Crystal	Space group	Theory	Result
SrPtN	P42/mmc	rev-vdW-DF2	net moment 0.00 μB/atom
Cs2AgPbBr2Cl4	I4/mmm	r²SCAN with the coupling to phonons	Sommerfeld coefficient γ in r2SCAN 4.63 mJ/(mol K²)